{"formula": "(0001) Ga₂Mo₂C surface", "sg": "P6₃/mmc, No. 194", "xc": "RPBE", "DFT-RPBE energy of side-by-side CH₄ dissociation products [eV]": -0.15}
{"formula": "Dy₄Te₃S₄", "sg": "C2/m, No. 12", "case": "H interstitial defect", "xc": "r2SCAN, against HSE06's band edges", "remark": "4f levels left out", "min(ET − EV, EC − ET) for the deepest defect level [eV]": 0.97, "EC − ED [eV]": 0.97, "acceptor level of interstitial hydrogen above the valence-band maximum [eV]": 1.14}
{"formula": "WS2, doped with 10^18.4 cm⁻³ Ta, grown at 650 °C with anion share 0.3", "xc": "VASP (PBEsol)", "remark": "an upper limit", "log₁₀ of the charge carried by compensating defects in e per cm³": 12}
{"formula": "CdAu₅Pd", "sg": "Cm, No. 8", "xc": "DFT (r2SCAN)", "energy relative to competing phases [meV/atom]": 23}
{"formula": "CH₃SH molecule on a single Ge dimer of the germanium (100) surface strained by +1%", "xc": "Serenity (CCSD(T)-in-PBE projector embedding)", "binding energy for nondissociative adsorption [eV]": 0.899, "barrier height for hydrogen transfer [eV]": 0.209, "binding energy of the dissociatively adsorbed molecule [eV]": 2.62, "stabilization of the dissociated state relative to the intact adsorbate [eV]": 1.72}
{"formula": "half-Heusler SnPtTi", "xc": "r2SCAN+rVV10", "theoretical density [g cm⁻³]": 10.23, "cohesive energy of the solid [eV atom⁻¹]": 5.77}
{"formula": "RuB", "sg": "P-6m2", "case": "(11-20) surface", "xc": "DFT (r2SCAN)", "vacuum work function [eV]": 4.29}
{"formula": "(211) Ca₃SbO surface", "sg": "Pm-3m, No. 221", "xc": "DFT (PBE)", "γ_surf [J m-2]": 0.31}
{"formula": "(001) Ni₂NaSi₂ surface", "sg": "I4/mmm, No. 139", "case": "no spin", "xc": "DFT (r2SCAN)", "vacuum work function [eV]": 2.36}
{"formula": "MgNa₂S₂", "sg": "P3m1, No. 156", "xc": "r2SCAN+rVV10", "volume per atom [A^3/atom]": 21.0}
{"formula": "SnNa₂Se₃", "sg": "Cc, No. 9", "xc": "r2SCAN+rVV10", "volume per atom [A^3/atom]": 30.0}
{"formula": "−2.5%-strained InP with one Hg atom knocked off its site", "xc": "VASP (LDA)", "atomic displacement threshold energy (Ed) [eV]": 8.93, "critical electron energy for knock-on displacement [keV]": 536, "activation energy Ea for return to the lattice site [eV]": 0.382, "relaxation volume Ω_rel of the pair [Å³]": -16.1}
{"formula": "Li–O in GaN", "xc": "VASP (PBE+U)", "defect level above the VBM [eV]": 0.8984, "hole capture barrier height [eV]": 0.0778, "log₁₀ Cp [cm³/s]": -5.42, "peak temperature in deep level transient spectroscopy [K]": 369}
{"formula": "(0001) ilmenite-type TiZnO₃ surface", "xc": "band alignment in G0W0 (on r2SCAN's bands)", "electron affinity χ of the lowest-energy surface from G_0W_0 [eV]": 2.51}
{"formula": "SnO doped to 10^19.6 cm⁻³ with lithium and grown at 680 °C with the anion chemical potential a fraction 1 of the way from the anion-poor to the anion-rich limit", "xc": "HSE (33% exact exchange) defect energies in mass action", "remark": "in holes, at the solubility limit", "log10 of the doping limit in cm⁻³": 19.57}
{"formula": "Ga-doped Si (10^18.7 cm⁻³) grown at 1200 °C", "xc": "VASP (PBEsol)", "log₁₀ of the free-hole density nh in cm⁻³": 18.70, "log₁₀ of the charge carried by compensating defects in e per cm³": 13.52, "decimal logarithm of the solubility in atoms per cubic centimetre": 20.35, "chemical potential excess over saturation [eV]": -0.547}
{"formula": "(010) LuSi surface", "sg": "Pnma, No. 62", "xc": "DFT (PBE)", "γ_surf [J m-2]": 1.27}
{"formula": "La3Rh4Ge4", "sg": "I4/mmm", "xc": "DFT (r2SCAN)", "net magnetization [μB/atom]": 0.09}
{"formula": "Au₂CoO₂", "sg": "P-3m1, No. 164", "xc": "DFT (r2SCAN)", "theoretical density [g cm⁻³]": 13.09, "cohesive energy of the solid [eV atom⁻¹]": 4.16, "electronic DOS g(EF) [per eV per atom]": 0.52}
{"formula": "LuCu3S3", "sg": "R-3", "xc": "DFT (r2SCAN)", "net magnetization [μB/atom]": 0.00}
{"formula": "ZnCuNaS₂", "sg": "P3m1, No. 156", "xc": "DFT (r2SCAN)", "theoretical density [g cm⁻³]": 3.95, "energy relative to competing phases [meV/atom]": 25, "cohesive energy of the solid [eV atom⁻¹]": 3.33}
{"formula": "WNpO₆", "sg": "P-1, No. 2", "xc": "DFT (r2SCAN)", "calculated minimum vertical gap between the valence and conduction bands [eV]": 1.51}
{"formula": "Ag(100)|MgO|NiO|MgO at −0.5% strain", "xc": "VASP (PBE+U)", "work function W [eV]": 2.95, "ordering energy (ΔE_ord) [meV]": 60.5, "work of separation [J m-2]": 0.362}
{"formula": "(100) B1 ScN surface", "xc": "DFT (r2SCAN)", "H₂ dissociation barrier starting from the gas-phase molecule at the r2SCAN level [eV]": 0.53, "dissociation barrier of adsorbed H₂ (r2SCAN) [eV]": 0.60, "r2SCAN transition-state energy for H₂ dissociation [eV]": 0.53, "Ead (intact H₂, r2SCAN) [eV]": -0.07, "H₂ dissociated-state energy with the fragments next to each other (r2SCAN meta-GGA) [eV]": 0.41}